With transition-state theory with Eckart tunneling on PW6B95-D3(BJ)//ωB97X-D3(BJ), we obtain for the gas-phase protolysis SiH2FI + HF → SiH2F2 + HI (remark: the same calculation in ωB97M-V missed its lab check on rates) a log10 of the high-pressure-limit rate constant (cm³ molecule⁻¹ s⁻¹) at 100 °C of -24.8, a log10 of the high-pressure-limit rate constant (cm³ molecule⁻¹ s⁻¹) at 200 °C of -22.3, a log10 of the high-pressure-limit rate constant (cm³ molecule⁻¹ s⁻¹) at 300 °C of -20.6 and a log10 of the high-pressure-limit rate constant (cm³ molecule⁻¹ s⁻¹) at 400 °C of -19.4.
With r²SCAN, we obtain for a Cu_Al center in alpha-Al2O3 (spin state with total moment 1 μB for defect charge +1 and 2 μB for defect charge 0) (remark: such values missed their lab check) a ħω_eff, charge state q = +1, along the +1/0 configuration coordinate of 57 meV, a reorganisation energy λ for q = 0, starting at the q = +1 equilibrium geometry of 0.78 eV, a Huang–Rhys factor in charge state 0, starting from the geometry of charge state +1 of 9.5, a ħω_eff, charge state q = 0, along the +1/0 configuration coordinate of 65 meV and an emission linewidth at 0 K for electron capture by the +1 charge state of 0.63 eV.
Calculations on Pt on Si's site in 3C-SiC (F-43m) (net spin 0 μB at charge +2 and 1 μB at charge +1) with DD-r2SCAN (remark: the same atoms are lower as another defect; such values missed their lab check) yield a reorganisation energy λ for q = +2, starting at the q = +1 equilibrium geometry of 0.29 eV, a Huang–Rhys factor in charge state +2, starting from the geometry of charge state +1 of 4.4, a ħω_eff, charge state q = +2, along the +2/+1 configuration coordinate of 56 meV, a reorganisation energy λ for q = +1, starting at the q = +2 equilibrium geometry of 0.28 eV, a Huang–Rhys factor in charge state +1, starting from the geometry of charge state +2 of 4.0 and a ħω_eff, charge state q = +1, along the +2/+1 configuration coordinate of 59 meV.
Calculations on the reaction Ir(MeCp)* → Ir* + (MeCp)* on Ir(100) with rev-vdW-DF2 yield a length of the breaking Ir-C bond in the transition state of 3.33 angstrom, a ν_imag of the transition state (magnitude, slab frozen) of 54 cm-1, a q_Bader(ads) at the TS of -0.16 e and a ZPE difference between transition state and initial state of -0.12 eV.
With HSE06 ΔSCF, we obtain for an O atom (bonded to 3 Hf at 2.03 to 2.12 Å; 2.4 Å from the defect's centre; 3.2 Å into the amorphous HfO2 from the interface) at an O vacancy (charge 0; 5.5 Å into the amorphous HfO2 from the interface) in a stack of amorphous In3GaZn2O8 capped with amorphous HfO2 (remark: atoms' shifts narrowly missed their lab check; one small model of the interface) a defect-induced shift in the O 1s binding energy of the same atom of 0.01 eV.
With LDA, we obtain for Li-Ti co-doped wurtzite GaN with 12.5% Li and 25% Ti on the cation sites (zero external stress, single Ga30Ti12Li6N48 SQS cell, concerted ferroelectric switching via layered hexagonal geometry) (remark: not checked against measurements) a polarization reversal barrier of 152.5 meV per formula unit, an energy of the polarization-reversed state with respect to the starting state, for a fixed dopant arrangement of -4.0 meV per formula unit and a Ps = ΔP/2 along the c axis of 124.1 μC cm⁻².
Calculations on the gas-phase protolysis ReF6 + (CH3)2NNH2 → Re(CH3N(CH3)NH)F5 + HF with ωB97X-D3(BJ) yield an entropy of reaction at 298 K and 1 bar of -39.6 J/(mol K) and a zero-point energy difference (products minus reactants) of -0.2 kJ mol⁻¹.
Calculations on an intermediate of the gas-phase ligand exchange Nb((CH3)3CN)(N(CH3)2)3 + BCl3 → Nb((CH3)3CN)(N(CH3)2)2Cl + BCl2N(CH3)2 (in the singlet state, with the new bonds and those yet to be cleaved) with ωB97X-D3(BJ) yield an entropy change from the isolated reactants at 298 K and 1 bar of -205.8 J/(mol K), a niobium–chlorine interatomic distance for the additional bond joining the reactants of 2.90 angstrom, a Nb–Cl Mayer BO (additional inter-reactant bond) of 0.33 and a net charge of the first reactant fragment from Hirshfeld population analysis of 0.20 e.
With r²SCAN, we obtain for a Ge_Zn center in cubic ZnSe (q = 0) (remark: such values missed their lab check, which had only other elements) a ΔEB(Se 3d) relative to the perfect crystal (initial state, mean of 4 atoms 2.7 Å from the defect centre) of -0.10 eV, a ΔEB(Zn 2p) relative to the perfect crystal (initial state, mean of 11 atoms 4.1 Å from the defect centre) of 0.01 eV and a ΔEB(Se 3d) relative to the perfect crystal (initial state, mean of 4 atoms 4.7 Å from the defect centre) of 0.02 eV.
Calculations on F⁻ attack on a SiH2(OH)-Ge(SiH3)3 cluster representing SiGe with Si–Ge bond rupture in aqueous medium (extra explicit waters: 3, etchant: 1 M, mechanism: associative) with LC-ωPBE-D3(BJ)/SMD//B3LYP-D4 (remark: this method missed its lab check; no saddle was found, so a constrained structure stands in for it; in ωB97M-V/SMD it lies below a neighboring minimum, so is no barrier from that side) yield a Gibbs free energy of TS2 (Si–Ge bond cleavage) relative to the separated reactants at 25 °C of 35.1 kJ mol⁻¹.
Calculations on TiAl (P4/mmm) (L10 structure, in uniaxial strain normal to (001), lateral lattice held) with r²SCAN (remark: run without spin, though a magnetic state lies lower at the highest stress; past the first instability in r2SCAN) yield an energy relative to the unstrained structure at 24% tensile strain of 384.7 meV atom⁻¹, an energy relative to the unstrained structure at 27% tensile strain of 465.9 meV atom⁻¹, an energy relative to the unstrained structure at 30% tensile strain of 550.4 meV atom⁻¹, an energy relative to the unstrained structure at 33% tensile strain of 636.8 meV atom⁻¹, an energy relative to the unstrained structure at 36% tensile strain of 724.1 meV atom⁻¹ and an energy relative to the unstrained structure at 39% tensile strain of 811.2 meV atom⁻¹.
With r2SCAN+rVV10 on rescaled r2SCAN geometries, we obtain for a He_i center in WC (P-6m2, hexagonal) (at 1 bar He, assuming no compound formation) (remark: not checked against measurements) a base-10 logarithm of the solid solubility of helium at 100 °C in atoms per matrix atom of -79.4, a base-10 logarithm of the solid solubility of helium at 400 °C in atoms per matrix atom of -47.0 and a base-10 logarithm of the solid solubility of helium at 800 °C in atoms per matrix atom of -31.9.
Calculations on Fe_Ga at the Ga core of the 30° Shockley partial dislocation in GaSb (F-43m, cubic) (Burgers vector 1/6⟨112⟩, line along ⟨110⟩, glide plane (111), core structure: glide set, with its core atoms paired along the line, one defect per 17.3 Å of line) with HSE06 on r2SCAN geometries (remark: not checked against measurements; one charge is missing in this method; includes the potential of a charged line, which depends on the cell; an electronic state is unsure) yield a charge transition level ε(0/-1) at the dislocation core, relative to the bulk VBM of 0.15 eV.
With HSE06 on r2SCAN geometries, we obtain for an O atom (bonded to 2 Ga and 1 Zn; 3.09 Å from the defect) at an O vacancy holding two H (charge +2; as one H on metal and a hydroxyl; the missing O was bonded to 2 Ga and 1 Zn; nearest metals Ga at 1.7 Å, Zn at 2.0 Å, Ga at 2.5 Å, Zn at 2.9 Å and Ga at 3.1 Å) in a-GaZnO (Ga:Zn = 2:1) (remark: such values missed their lab check; a learned potential made the glass; includes a lasting rearrangement of the glass) a C_Q(¹⁷O) of 5.64 MHz.
Calculations on H2O adsorbed on Ru(0001) precovered with 6.9 Cl per nm² (1.02 nm² cell) with rev-vdW-DF2 yield a shortest O-Ru distance (adsorbate O, surface Ru) of 2.15 angstrom and an intra-adsorbate O–H bond length of 1.00 angstrom.
Calculations on Sn on Al's site in Ga3AlP4 (P-43m) (an ordered alloy, in the growth that favours it most, with chemical potentials relative to the elements of 0 eV for Sn and -1.39 eV for Al) with r2SCAN with HSE06 band edges + a hydrogenic model with r2SCAN's band mass (remark: not checked against measurements) yield a defect formation energy at the valence band maximum (q = 0) of 1.41 eV.